Simulation summary

## Au1 Cu1 Ge2 Y2 [P3m1]
HSE06 hybrid DFT results
computed energy band gap: 0.00 eV

## Br2 Cs2 F4 U1 [Immm]
r²SCAN+U results
nearest-neighbour bond length d(U–F): 2.13 angstrom
nearest-neighbour bond length d(U–Br): 2.88 angstrom
nearest-neighbour bond length d(Cs–F): 3.44 angstrom

## U4Pt11Ga20 [C2/m]
r2SCAN meta-GGA results
nearest-neighbour bond length d(Pt–Ga): 2.49 angstrom
nearest-neighbour bond length d(U–Ga): 2.97 angstrom

## IrPd2Ga8 [C2/m]
r2SCAN meta-GGA results
free-carrier plasma frequency: 4.86 eV
√⟨v_F²⟩: 6.90 ×10⁵ m/s
resistivity–mean free path product (ρλ): 15.9 ×10⁻¹⁶ Ω m²
minimum unscreened plasma frequency: 3.98 eV
maximum plasma energy ħω_p: 5.81 eV
product of resistivity and electron mean free path along the most favourable axis: 12.5 ×10⁻¹⁶ Ω m²